Simulation summary

Calculations on a Ga atom (bonded to 5 O; 3.53 Å from the defect) at an O vacancy holding two H (charge 0; as two H on metals; the missing O was bonded to 3 Zn; nearest metals Zn at 1.6 Å, Zn at 2.1 Å, Zn at 2.3 Å, Zn at 3.1 Å and In at 3.7 Å) in amorphous InGaZnO4 (cooled at 270 K/ps) with r2SCAN meta-GGA (remark: not checked against measurements; a learned potential made the glass; with the core hole its sign may differ) yield an initial-state ΔBE(Ga 1s) vs. the Ga mean in the defect-free film of -0.44 eV and a Ga 1s binding energy shift in the initial-state approximation, relative to the same atom without the defect of -0.02 eV.